DFT results

Formula & Symmetry & Case & Method & Result \\
\hline
ordered BeTe0.75Se0.25 & Amm2, No. 38 & (010) in-plane biaxial strain of +1% & r²SCAN & energy relative to the unstrained cell 1.449 meV/atom; mean in-plane stress, positive in tension 1.031 GPa \\
Pd2InHf & P4/mmm & - & MACE-MPA-0 (machine-learned potential) & volume 19 Å³ per atom \\
C1 Hf2 O1 & P4/mmm, No. 123 & - & HSE & lowest optical phonon at the zone centre (negative if imaginary) 137.6 cm⁻¹ \\
Ba2 Br2 Hg1 S2 & C2/m, No. 12 & - & HSE & volume 40 Å³ per atom \\